| Formula | Space group | Case | Functional | Remark | Surface energy [J/m2] |
|---|---|---|---|---|---|
| (0 0 1) monazite-type SrSeO$_4$ surface | - | 3.5 Å thick layer | MACE-MPA-0 (machine-learned potential) | - | 0.39 |
| VRuIrGa intermetallic | No. 216 | (1 1 0) face, 4.2 Å thick layer | vdW-DF-cx | doubtful: it includes the strain energy of another functional's geometry | 2.31 |
| L12 TiPt3 | Pm-3m | (311) surface, 5.9 Å film | PET-MAD-S 1.6 (machine-learned potential) | - | 2.30 |
| (11$\bar{2}$0) PtSrTeO$_6$ surface | No. 149 | 7.9 Å thick layer | MACE-MPA-0 (machine-learned potential) | - | 1.27 |